First-principles data

r²SCAN with spin–orbit coupling predicts that La4As2O3S6 [Iba2, no. 45] has a r2SCAN-calculated gap including spin-orbit effects of 2.15 eV. r²SCAN gives VNi2Pt [I4/mmm] a distance between nearest nickel atoms of 2.58 Å and a shortest V–Pt bond length of 2.58 Å. r²SCAN gives LaAg6Si2 [P4/mmm, no. 123] a CIE L* of 80, an a* coordinate in CIELAB color space of -3, a color parameter b* of 3 and a colour coordinate C* (CIELAB) of 4. r²SCAN gives Gd3CuSiS7 [P63, no. 173] a ∂Eg/∂p of -13.0 meV/GPa, a theoretical volume deformation potential of the band gap aV of 0.95 eV, a theoretical aV (lowest direct gap) of 0.41 eV, a d(log moment)/d(log volume) of 0.01 and a bulk modulus B of 72.8 GPa. r²SCAN+U shifted to the HSE06 gap gives ZnMnF6 [R-3, no. 148] a refractive index for 589 nm light polarised normal to the c axis of 1.72 and a refractive index along the c axis at 589 nm of 1.73. r²SCAN predicts that KEuIrH6 [F-43m] has a C11 of 69.3 GPa, a C12 of 23.4 GPa and a C44 of 20.2 GPa. r²SCAN predicts that NaPtAlO4 [Imma, no. 74] has an Eg (r2SCAN, no SOC) of 2.34 eV. HSE predicts that Sr2Fe2(PO4)3F2 [P-1, no. 2] has a theoretical minimum direct energy gap of 0.75 eV. r²SCAN with spin–orbit coupling predicts that half-Heusler MnPtSn [F-43m, no. 216] has an orbital magnetic moment of manganese with spins along the a axis of 0.010 μB, an orbital magnetic moment of platinum with spins along the a axis of 0.011 μB and an orbital magnetic moment of tin with spins along the a axis of -0.003 μB. r²SCAN gives Y2IrPtSi4 [Amm2, no. 38] a theoretical electronic band gap of 0.00 eV. r²SCAN predicts that LaCu6Zn6 [Immm, no. 71] has a V/N of 14.5 Å³/atom. r²SCAN+rVV10 gives Ag3Bi3InSe8 [R-3m, no. 166] a V/N of 25.0 Å³/atom. r²SCAN predicts that SrAg2TiS4 [I222, no. 23] has a main component Vzz of the EFG tensor at Ti of -2.11 ×10²¹ V/m², a Ti-site field-gradient asymmetry parameter of 0.82, a magnitude of CQ(Ti) of 12.6 MHz, a max. NQR freq. (Ti) of 2.50 MHz, a main component Vzz of the EFG tensor at S of 4.68 ×10²¹ V/m² and a S-site field-gradient asymmetry parameter of 0.07. r²SCAN+rVV10 predicts that Cs3BiBr6 [P42/m, no. 84] has an energy above the convex hull of 0.0 meV atom⁻¹, an E_coh of 3.01 eV/atom, a density of 4.70 g/cm^3 and a DFT+SOC formation energy of -1.593 eV/atom. r²SCAN gives GeNb2O6 [R3, no. 146] an enthalpy of formation of -2.48 eV/atom. HSE gives In2UBr2Cl4 [C2/m, no. 12] a theoretical minimum direct energy gap of 3.05 eV.